First-principles data

1. Ta2Nb3Re5 in P4/mmm, (001) surface: r2SCAN electron work function 3.26 eV
2. Nb2WMo2O14 in Cm, (010) surface: r2SCAN+rVV10 (remark: the crystal distorts in a learned potential) semilocal IP 8.66 eV, depth of the conduction band minimum below the vacuum level in semilocal DFT 6.53 eV
3. SmLa3Si4O5N6 in No. 198: r2SCAN heat of formation -2.40 eV atom⁻¹
4. Pr2TeSe2 in I-42d: HSE06 (remark: 4f levels left out) calculated bandgap 1.87 eV